Sc6RuP2 [P-62m], (10-10) surface, 6.2 Å film; r2SCAN+rVV10+SOC; calculated electronic band gap 0.00 eV
intermetallic Sr2NiCu [#160], (11-20)-oriented surface, 8.3 Å film; PBEsol; calculated electronic band gap 0.00 eV
intermetallic FeCu2Al4 [#139], (101)-oriented surface, 3.8 Å film; HSE06; calculated electronic band gap 0.00 eV
intermetallic Ba4SnPbBi5 [#6]; HSE06; calculated electronic band gap 0.00 eV
Ag4Al3 [Cm], (010) surface, 5.9 Å film; HISS; calculated electronic band gap 0.00 eV
NiTaO4 [I41md], (110) surface, 11.6 Å film; PBEsol+U; calculated electronic band gap 0.76 eV
ordered In0.125Ga0.875 [#139]; HISS; calculated electronic band gap 0.00 eV
scandium niobium boride (ScNbB3) [#63], (001)-oriented surface, 10.9 Å film; r2SCAN; calculated electronic band gap 0.00 eV
thallium gallium selenide (TlGaSe2) [#140]; evGW0@PBEsol; calculated electronic band gap 1.16 eV [observed: TlGaSe2 (monoclinic, C2/c): band gap 1.95 eV (indirect)]
BaSnNb2O8 [C2/m], (110) surface, 10.0 Å film; HISS+SOC; calculated electronic band gap 6.30 eV
hafnium nickel silicide (Hf2NiSi2) [#127], (100)-oriented surface, 12.3 Å film; HSE06; calculated electronic band gap 0.00 eV
intermetallic SrCaAg [#12], (001)-oriented surface, 21.7 Å film; PBEsol+D3(BJ); calculated electronic band gap 0.00 eV